Calculated properties

Q: What does r2SCAN give for Cd substituting for Tl in TlIn (R-3m) (12.5% Cd)?
A: The average DOS within approximately ±0.4 eV of the Fermi level is 0.424 states/eV per atom.